When MnFe3Co10 [Pm, no. 6] is calculated with PBEsol (remark: doubtful), the volume is 10 Å3/atom.

We ran PET-MAD-S 1.6 (machine-learned potential) on Ti3NbRu4 [P4/mmm] and found that its volume is 15 Å3/atom.